DFT results

[r²SCAN on HSE06 geometries] monoclinic ZrO2, complex of a Cl-for-O substitution and a C-for-O substitution, charge -2, spin 1/2, on the O site with 4 Zr at a mean 2.21 Å and the O site with 3 Zr at a mean 2.09 Å, about C1 symmetry, nucleus: Zr with 6 O at 2.11 to 2.28 Å and 1 Cl at 2.41 Å, with the most spin (remark: hardly checked against measurements for such a metal; the orbital term is left out, and may be large; the isotropic part lacks core polarization; in a test radical the isotropic part was over 25% off the all-electron value): b(⁹¹Zr) (axial hf coupling, A∥ = a + 2b) = -8.24 MHz